Simulation summary

regular Si-Si bond with added H and OH near the interface of SiO2 on Si(001), 0.2 angstroms inside the SiO2 (amorphous) from interface 2 / hybrid DFT (HSE06) (remark: one site in one model; a lower structure may be missing; its depth differs with its charge; not checked against measurements) / passivation reaction energy (negative if exothermic) exchanging atoms with H2 molecules and O2 molecules (Fermi level at mid-gap of Si): -2.65 eV / passivation reaction energy (negative if exothermic) from H2O (Fermi level at mid-gap of Si): -0.03 eV